We ran r2SCAN on HSE06 geometries on B on a lattice site adjacent to N on a lattice site in diamond cubic Si (space group Fd-3m) (charge -1, spin 1/2, about C3v symmetry, nucleus: Si with 4 Si at 2.36 to 2.39 Å, 8.16 Å from the atom with the most spin, mean of 6 alike) (remark: sensitive to the k-mesh) and found that its net spin on the atom (in its Voronoi cell) is 0.002 electrons.
When Si-site Fe in 4H-SiC (4H polytype, charge +2, spin 1, on the hexagonal site of Si, about C3v symmetry, nucleus: Si with 4 C at 1.87 to 1.92 Å, 3.11 Å from the atom with the most spin, mean of 9 alike) is calculated with PBEsol on HSE06 geometries (remark: may be spin-contaminated), the net spin on the atom (in its Voronoi cell) is 0.013 electrons.
When Hf-site Fe in monoclinic HfO2 (space group P2_1/c) (charge 0, spin 2, about C1 symmetry, nucleus: Hf with 7 O at 2.04 to 2.23 Å, 3.13 Å from the atom with the most spin) is calculated with r2SCAN on HSE06 geometries (remark: the ground state is unsure), the net spin on the atom (in its Voronoi cell) is 0.002 electrons.
We ran hybrid DFT (HSE06) on O-site N in α-quartz SiO2 (space group P3_221) (charge +1, spin 1, about C1 symmetry, nucleus: Si with 3 O at 1.58 to 1.59 Å and 1 N at 1.81 Å, 1.81 Å from the atom with the most spin) (remark: HSE06, which gave the structure, may spread the hole too far) and found that its net spin on the atom (in its Voronoi cell) is -0.007 electrons, its net s spin on the atom (in its PAW sphere) is -0.005 electrons, its net p spin on the atom (in its PAW sphere) is -0.014 electrons and its net d spin on the atom (in its PAW sphere) is -0.001 electrons.
We ran hybrid DFT (HSE06) on Si-site Al adjacent to H in an interstitial position in β-Si3N4 (charge -1, spin 1/2, about Cs symmetry, nucleus: Si with 4 N at 1.70 to 1.75 Å, 3.0 Å from the atom with the most spin, mean of 2 alike) (remark: this charge is never the stable one) and found that its net spin on the atom (in its Voronoi cell) is 0.000 electrons.